DFT (PBEsol) predicts that Ti3GaO6 [R3] has a formation energy from the elements of -2.7 eV atom⁻¹.